According to r2SCAN+rVV10, pyridine adsorbed on amorphous SiO2 with 4.1 OH per nm² (adsorbed as the whole molecule, 0.69 per square nanometre) (remark: one small patch, and a learned potential made the glass; the surface is metastable, as it has a lower form) has a deformation energy of the surface of 0.26 eV, a deformation energy of the adsorbate of 0.01 eV, an interaction energy of the deformed adsorbate and surface of -1.44 eV and a nonlocal dispersion term of the adsorption energy of -0.33 eV.